Simulation summary

Crystal; Symmetry; System; Method; Remark; Result
AuNb2S4; P3m1; -; r2SCAN+rVV10; -; "Vzz at the Au nucleus -20.5 ×10²¹ V/m²; Au quadrupolar asymmetry parameter ηQ 0.00; absolute value of the nuclear quadrupole coupling constant of gold 271 MHz; highest-frequency Au NQR line 135 MHz"
monoclinic Ga2O3; -; Hf–vacancy defect pair (Hf_Ga–v_O); DFT-HSE06; shallow levels aren't counted; lowest stable charge state 1 e